First-principles data

At the DD-RSH-CAM level, copper in an interstitial position (Cu_{i}) in distorted-rutile NbO2 (I41/a) (remark: this charge state isn't settled) shows a nearest-neighbour Cu–O distance, charge state +3 of 1.97 angstrom, a nearest-neighbour Cu–O distance, charge state +2 of 1.95 angstrom and a nearest-neighbour Cu–O distance, charge state -1 of 1.98 angstrom.